First-principles data

Calculations on an ordered monolayer of the alkyne C10H18 (R-C≡CH → RCC* + ½ H2, R = octyl) on pristine TiN(100) (molecules packed at 4.48 per nm², 2 to a cell) with rev-vdW-DF2 (remark: this kind of calculation missed its lab check; such tilts were far too large) yield an average chain tilt angle with respect to the surface normal of 38 deg.
With rev-vdW-DF2, we obtain for an ordered monolayer of the phosphonic acid C12H27O3P (R-PO(OH)2 → RPO3H* + ½ H2, R = dodecyl) on clean Cu(100) single-crystal surface (molecules packed at 5.26 per nm², 2 to a cell) (remark: this kind of calculation missed its lab check; such tilts were far too large; a proton has passed between the heads, so the equation gives their average form) an average chain tilt angle with respect to the surface normal of 23.5 deg.